When a vacancy on the Si site near the SiO2-on-4H-SiC(11-20) interface (0.7 Å into 4H-SiC from interface 2, site bonded to 3 C + 1 O) is calculated with TASK (remark: one site in one model; the defect moves or rebonds away from this site; includes a wider rearrangement of the stack; its rebonding leaves an atom further out short of a bond; not converged with the cell's size; a broken-symmetry spin state; the same calculation in HSE06 missed its lab check), the defect effective U parameter centered on charge state +1 is 1.20 eV.